DFT results

| Formula | Symmetry | Case | Theory | Result | lab value |
|---|---|---|---|---|---|
| AuS<sub>2</sub>Tl | P2/c | - | r2SCAN+rVV10 | crystallographic density D<sub>x</sub> 7.63 g cm⁻³; energy above the lowest-energy combination of other phases 61 meV/atom; cohesion energy 3.26 eV/atom | - |
| NaNiF5 | C2/c | - | r2SCAN+U | crystallographic density D<sub>x</sub> 3.36 g cm⁻³; energy above the lowest-energy combination of other phases 57 meV/atom | - |
| Ag<sub>3</sub>O<sub>2</sub>Rb | Cccm | - | r²SCAN | crystallographic density D<sub>x</sub> 5.24 g cm⁻³; cohesion energy 2.98 eV/atom | - |
| BaIr<sub>4</sub>Os<sub>2</sub>P<sub>2</sub> | I4/mmm | no spin | r²SCAN | crystallographic density D<sub>x</sub> 14.41 g cm⁻³; cohesion energy 6.47 eV/atom; Fermi-level density of states 0.523 per eV per atom | - |
| CaSe<sub>4</sub>SnSr<sub>2</sub> | Cm | - | r²SCAN | crystallographic density D<sub>x</sub> 4.58 g cm⁻³; cohesion energy 4.24 eV/atom | - |
| AlCoCrO<sub>4</sub> | Imma | - | r2SCAN+U | crystallographic density D<sub>x</sub> 4.81 g cm⁻³; energy above the lowest-energy combination of other phases 0 meV/atom | - |
| YCoH4 | Cmcm | - | GGA-PBEsol | crystallographic density D<sub>x</sub> 5.35 g cm⁻³; Fermi-level density of states 0.17 per eV per atom | - |
| CGe<sub>3</sub>Mn<sub>5</sub> | P6<sub>3</sub>/mcm | - | GGA-PBE | crystallographic density D<sub>x</sub> 7.65 g cm⁻³; energy above the lowest-energy combination of other phases 58 meV/atom; cohesion energy 4.34 eV/atom; Fermi-level density of states 0.60 per eV per atom | - |
| MnUO4 | Cmmm | - | r2SCAN+U | crystallographic density D<sub>x</sub> 7.54 g cm⁻³; energy above the lowest-energy combination of other phases -26 meV/atom | MnUO4 (Imma): density 7.54 g/cm³ (X-ray density) |
| HoRbSe<sub>2</sub> | R-3m | - | r2SCAN+rVV10 | crystallographic density D<sub>x</sub> 5.68 g cm⁻³; energy above the lowest-energy combination of other phases -195 meV/atom | - |
| LaNa<sub>3</sub>Sb<sub>2</sub> | P2<sub>1</sub>/m | - | r2SCAN+rVV10 | crystallographic density D<sub>x</sub> 4.17 g cm⁻³; cohesion energy 3.04 eV/atom | - |
| NSiTm<sub>3</sub> | Cmcm | - | r²SCAN | crystallographic density D<sub>x</sub> 9.35 g cm⁻³; energy above the lowest-energy combination of other phases 106 meV/atom; Fermi-level density of states 0.57 per eV per atom | - |
| CuO<sub>7</sub>V<sub>3</sub> | C2 | - | GGA-PBE | crystallographic density D<sub>x</sub> 4.10 g cm⁻³; energy above the lowest-energy combination of other phases 50 meV/atom; cohesion energy 5.84 eV/atom; Fermi-level density of states 0.42 per eV per atom | - |
| Au<sub>3</sub>LaO<sub>6</sub> | P-3m1 | - | r²SCAN | crystallographic density D<sub>x</sub> 8.98 g cm⁻³; energy above the lowest-energy combination of other phases -11 meV/atom; cohesion energy 4.25 eV/atom | - |
| F<sub>4</sub>FeMn | C2/m | - | r2SCAN+U | crystallographic density D<sub>x</sub> 4.13 g cm⁻³ | - |
| GaIr3Se5 | P21 | no spin | r2SCAN+rVV10 | crystallographic density D<sub>x</sub> 10.35 g cm⁻³; cohesion energy 4.78 eV/atom | - |
| Rb2LuCl5 | C2/m | - | GGA-PBE | crystallographic density D<sub>x</sub> 3.34 g cm⁻³; energy above the lowest-energy combination of other phases 7 meV/atom; cohesion energy 3.79 eV/atom | - |
| F<sub>2</sub>La<sub>4</sub>O<sub>6</sub> | Cmm2 | - | r²SCAN | crystallographic density D<sub>x</sub> 5.89 g cm⁻³; cohesion energy 6.43 eV/atom | - |
| AgCs<sub>2</sub>Se<sub>4</sub>Ta | Imm2 | - | r2SCAN+rVV10 | crystallographic density D<sub>x</sub> 5.27 g cm⁻³; cohesion energy 4.10 eV/atom | - |
| BaCrO<sub>10</sub>Si<sub>4</sub> | P4/ncc | - | r2SCAN+U | crystallographic density D<sub>x</sub> 3.33 g cm⁻³; energy above the lowest-energy combination of other phases 1 meV/atom | - |
| N<sub>2</sub>RuTa<sub>2</sub> | I4/mmm | - | r²SCAN | crystallographic density D<sub>x</sub> 14.24 g cm⁻³; cohesion energy 7.29 eV/atom; Fermi-level density of states 0.283 per eV per atom | - |
| As<sub>2</sub>BaFeTi | P3m1 | - | r²SCAN | crystallographic density D<sub>x</sub> 5.48 g cm⁻³; energy above the lowest-energy combination of other phases 136 meV/atom; cohesion energy 4.25 eV/atom; Fermi-level density of states 0.41 per eV per atom | - |
| MnS | Pm-3m | - | r²SCAN | crystallographic density D<sub>x</sub> 4.50 g cm⁻³; energy above the lowest-energy combination of other phases 584 meV/atom; cohesion energy 3.63 eV/atom; Fermi-level density of states 0.08 per eV per atom | MnS (Fm-3m): cohesive energy 4.01 eV per atom (six-coordinate structure); MnS (alabandite, Fm-3m): density 4.05 g/cm³ (given as specific gravity, natural mineral) |
| PbMnF6 | Fm-3m | - | r²SCAN | crystallographic density D<sub>x</sub> 4.12 g cm⁻³; cohesion energy 4.06 eV/atom | - |